{"formula": "Pt₄Ag(110) surface", "sg": "I4/m", "case": "13.3-Å-thick slab", "xc": "DFT (r2SCAN)", "calculated bandgap energy [eV]": 0.0}
{"formula": "Sc2SnN", "sg": "P63/mmc", "xc": "hybrid DFT (HSE06)", "calculated bandgap energy [eV]": 0.0}
{"formula": "ScAgCuIn", "sg": "F-43m", "case": "(110) surface, 13.8 Å film", "xc": "DFT (r2SCAN)", "calculated bandgap energy [eV]": 0.0}
{"formula": "KScSeTe", "sg": "R3m", "xc": "hybrid DFT (HSE06)", "calculated bandgap energy [eV]": 1.7}
{"formula": "Sr₅N₂S₂(010) surface", "sg": "C2/m", "case": "4.9-Å-thick slab", "xc": "HISS", "calculated bandgap energy [eV]": 1.9}
{"formula": "SrScCuTe3", "sg": "P21/m", "case": "(010) surface, 4.2 Å film", "xc": "HSEsol", "calculated bandgap energy [eV]": 2.8}
{"formula": "Li₂ZnGeO₄", "sg": "Pmn2₁", "xc": "HISS", "calculated bandgap energy [eV]": 6.0}
{"formula": "Ga₃Al₂N₂P₃(100) surface", "sg": "I-4m2", "case": "3.6-Å-thick slab", "xc": "DFT (PBEsol)", "remark": "doubtful: the cells may differ in a second way, such as a distortion that only some of them made, so their differences needn't come from the stated change", "calculated bandgap energy [eV]": 1.0}
{"formula": "Y₅P₄S", "sg": "I4/m", "xc": "hybrid DFT (HSE06)", "calculated bandgap energy [eV]": 0.0}
{"formula": "ordered Ba₀.₅Ca₀.₅TiO₃", "sg": "P4mm", "xc": "vdW-DF-cx", "calculated bandgap energy [eV]": 1.8}
{"formula": "Sc₅PtAu₄(101) surface", "sg": "P4/mmm", "case": "13.2-Å-thick slab", "xc": "hybrid DFT (HSE06)", "calculated bandgap energy [eV]": 0.0}
{"formula": "SrAgGe₃(100) surface", "sg": "I4mm", "case": "6.8-Å-thick slab", "xc": "DFT (r2SCAN)", "calculated bandgap energy [eV]": 0.0}
{"formula": "Zr₆PdIn(100) surface", "sg": "I4/mmm", "case": "11.0-Å-thick slab", "xc": "DFT (PBEsol)", "calculated bandgap energy [eV]": 0.0}
{"formula": "Nb₈V₂Mo", "case": "slab cut parallel to the (100) plane, roughly 8 angstroms thick, using the ordered phase's crystallographic axes, outermost vanadium atoms replaced by titanium", "xc": "hybrid DFT (HSE06)", "calculated bandgap energy [eV]": 0.0}
{"formula": "TiAu9", "sg": "C2/m", "case": "(010) surface, 6.0 Å film", "xc": "HSEsol", "calculated bandgap energy [eV]": 0.0}
{"formula": "MgCN2", "case": "(11-20) film, about 8 Å thick", "xc": "DFT (r2SCAN)", "calculated bandgap energy [eV]": 4.0}
{"formula": "ZrMoGe(001) surface", "sg": "Pnma", "case": "12.4-Å-thick slab", "xc": "HSE12s", "calculated bandgap energy [eV]": 0.0}
{"formula": "TlHClBr(010) surface", "sg": "Cm", "case": "10.0-Å-thick slab", "xc": "HLE17", "calculated bandgap energy [eV]": 4.7}
{"formula": "NbFe₂In(110) surface", "sg": "Fm-3m", "case": "6.4-Å-thick slab", "xc": "hybrid DFT (HSE06)", "calculated bandgap energy [eV]": 0.0}
{"formula": "Sc6MnAs2", "case": "(10-10) film, about 12 Å thick (on the ordered crystal's own axes)", "xc": "HSE03", "calculated bandgap energy [eV]": 0.0}
{"formula": "ordered Zr₀.₂₅Ti₀.₇₅N(100) surface", "sg": "I4/mmm", "case": "6.5-Å-thick slab", "xc": "EV93", "calculated bandgap energy [eV]": 0.0}
{"formula": "YRhAl₄Ge₂(11-20) surface", "sg": "R-3m", "case": "10.2-Å-thick slab", "xc": "r2SCAN+D3(BJ)+SOC", "calculated bandgap energy [eV]": 0.0}
{"formula": "ZnAl₃(110) surface", "sg": "P4/mmm", "case": "8.0-Å-thick slab", "xc": "hybrid DFT (HSE06)", "calculated bandgap energy [eV]": 0.0}
{"formula": "PdGa₃Sn(010) surface", "sg": "P2₁/m", "case": "3.9-Å-thick slab", "xc": "hybrid DFT (HSE06)", "calculated bandgap energy [eV]": 0.0}